DFT results

With r2SCAN+rVV10, we obtain for BaIn2Te2S2 (space group Cccm) a 1D u_rms(Ba) at 0 K of 0.045 Å, a 1D u_rms(In) at 0 K of 0.044 Å, a 1D u_rms(Te) at 0 K of 0.043 Å and a 1D u_rms(S) at 0 K of 0.058 Å.
With r²SCAN, we obtain for four-layer hexagonal BaRuO3 a 1D u_rms(Ba) at 0 K of 0.038 Å, a 1D u_rms(Ru) at 0 K of 0.031 Å and a 1D u_rms(O) at 0 K of 0.059 Å.
Calculations on dehydroxylated pyrophyllite (Al2Si4O11) with r2SCAN+rVV10 yield a 1D u_rms(Al) at 0 K of 0.044 Å, a 1D u_rms(Si) at 0 K of 0.041 Å and a 1D u_rms(O) at 0 K of 0.058 Å.
With r2SCAN+rVV10, we obtain for Ba3CaSe4 (space group Cmmm) a 1D u_rms(Ba) at 0 K of 0.039 Å, a 1D u_rms(Ca) at 0 K of 0.057 Å and a 1D u_rms(Se) at 0 K of 0.046 Å.
With r2SCAN+rVV10, we obtain for K4HgAs2 (space group R-3m) a 1D u_rms(K) at 0 K of 0.070 Å, a 1D u_rms(Hg) at 0 K of 0.043 Å and a 1D u_rms(As) at 0 K of 0.053 Å.
With r²SCAN, we obtain for La2MgRhO6 (space group P21/c) a 1D u_rms(La) at 0 K of 0.034 Å, a 1D u_rms(Mg) at 0 K of 0.047 Å, a 1D u_rms(Rh) at 0 K of 0.029 Å and a 1D u_rms(O) at 0 K of 0.058 Å.
Calculations on Mg14MnVO16 (space group P4/mmm) with r2SCAN+U yield a 1D u_rms(Mg) at 0 K of 0.047 Å, a 1D u_rms(Mn) at 0 K of 0.039 Å, a 1D u_rms(V) at 0 K of 0.036 Å and a 1D u_rms(O) at 0 K of 0.051 Å.
With r2SCAN+U+rVV10, we obtain for Fr2VCl6 (space group I4/mmm) a 1D u_rms(Fr) at 0 K of 0.043 Å, a 1D u_rms(V) at 0 K of 0.049 Å and a 1D u_rms(Cl) at 0 K of 0.063 Å.
Calculations on Cd3Al2Si3O12 garnet with r²SCAN yield a 1D u_rms(Cd) at 0 K of 0.036 Å, a 1D u_rms(Al) at 0 K of 0.043 Å, a 1D u_rms(Si) at 0 K of 0.039 Å and a 1D u_rms(O) at 0 K of 0.052 Å.
Calculations on YSc5N6 (space group C2/m) with r²SCAN yield a 1D u_rms(Y) at 0 K of 0.032 Å, a 1D u_rms(Sc) at 0 K of 0.040 Å and a 1D u_rms(N) at 0 K of 0.053 Å.
With r2SCAN+rVV10, we obtain for K2CaZrSe4 (space group P2/m) a 1D u_rms(K) at 0 K of 0.061 Å, a 1D u_rms(Ca) at 0 K of 0.051 Å, a 1D u_rms(Zr) at 0 K of 0.042 Å and a 1D u_rms(Se) at 0 K of 0.043 Å.
Calculations on KHSeO3 (space group P-1) with r²SCAN yield a 1D u_rms(K) at 0 K of 0.064 Å, a 1D u_rms(H) at 0 K of 0.131 Å, a 1D u_rms(Se) at 0 K of 0.046 Å and a 1D u_rms(O) at 0 K of 0.071 Å.
With r2SCAN+rVV10, we obtain for AlSe (space group P63/mmc) a 1D u_rms(Al) at 0 K of 0.055 Å and a 1D u_rms(Se) at 0 K of 0.046 Å.
Calculations on BaMn2(P2O7)2 (space group P-1) with r2SCAN+U yield a 1D u_rms(Ba) at 0 K of 0.041 Å, a 1D u_rms(Mn) at 0 K of 0.039 Å, a 1D u_rms(P) at 0 K of 0.041 Å and a 1D u_rms(O) at 0 K of 0.058 Å.
With r2SCAN+rVV10, we obtain for K6InTe4Cl (space group P63mc) a 1D u_rms(K) at 0 K of 0.070 Å, a 1D u_rms(In) at 0 K of 0.043 Å, a 1D u_rms(Te) at 0 K of 0.049 Å and a 1D u_rms(Cl) at 0 K of 0.067 Å.
Calculations on RhSbS (space group Pca21) with r²SCAN yield a 1D u_rms(Rh) at 0 K of 0.032 Å, a 1D u_rms(Sb) at 0 K of 0.031 Å and a 1D u_rms(S) at 0 K of 0.044 Å.
Calculations on LiBeN (space group P21/c) with r²SCAN yield a 1D u_rms(Li) at 0 K of 0.080 Å, a 1D u_rms(Be) at 0 K of 0.060 Å and a 1D u_rms(N) at 0 K of 0.054 Å.
Calculations on CaSn2N2 (space group R-3m) with r2SCAN+rVV10 yield a 1D u_rms(Ca) at 0 K of 0.045 Å, a 1D u_rms(Sn) at 0 K of 0.036 Å and a 1D u_rms(N) at 0 K of 0.057 Å.
Calculations on LiSiB6 (space group Cmce) with r²SCAN yield a 1D u_rms(Li) at 0 K of 0.095 Å, a 1D u_rms(Si) at 0 K of 0.041 Å and a 1D u_rms(B) at 0 K of 0.051 Å.
Calculations on AlCrGeO6 (space group P42nm) with r2SCAN+U yield a 1D u_rms(Al) at 0 K of 0.043 Å, a 1D u_rms(Cr) at 0 K of 0.035 Å, a 1D u_rms(Ge) at 0 K of 0.034 Å and a 1D u_rms(O) at 0 K of 0.050 Å.
With r²SCAN, we obtain for Sr2Ag(PO4)2 (space group C2/m) a 1D u_rms(Ag) at 0 K of 0.039 Å, a 1D u_rms(Sr) at 0 K of 0.042 Å, a 1D u_rms(P) at 0 K of 0.043 Å and a 1D u_rms(O) at 0 K of 0.061 Å.
With r2SCAN+U, we obtain for GaZrMoO6 (space group P42nm) a 1D u_rms(Ga) at 0 K of 0.037 Å, a 1D u_rms(Zr) at 0 K of 0.036 Å, a 1D u_rms(Mo) at 0 K of 0.031 Å and a 1D u_rms(O) at 0 K of 0.054 Å.
Calculations on defect chalcopyrite CdGa2Te4 with r2SCAN+rVV10 yield a 1D u_rms(Cd) at 0 K of 0.046 Å, a 1D u_rms(Ga) at 0 K of 0.046 Å and a 1D u_rms(Te) at 0 K of 0.041 Å.
Calculations on Fe12O13 (space group P1) with r2SCAN+U yield a 1D u_rms(Fe) at 0 K of 0.042 Å and a 1D u_rms(O) at 0 K of 0.055 Å.